DFT results

r2SCAN+rVV10 run on CsKCaCl₄ (I4mm, tetragonal) finished: volume per atom = 33.1 A^3/atom
r2SCAN run on Ni₁₄CuAl (Amm2, orthorhombic) finished: volume per atom = 10.7 A^3/atom